First-principles data

Compound	Symmetry	Case	lab value	Functional	Result
wurtzite SiC	-	-	band gap 3.3 eV (2H)	AM05	calculated widest gap near the Fermi level 2.133 eV; calculated gap between filled and empty levels 2.133 eV
LaYRu4	F-43m	neutral Y vacancy, 24-atom cell	-	PBEsol	density of states within about 0.4 eV of the Fermi level 1.299 states/eV per atom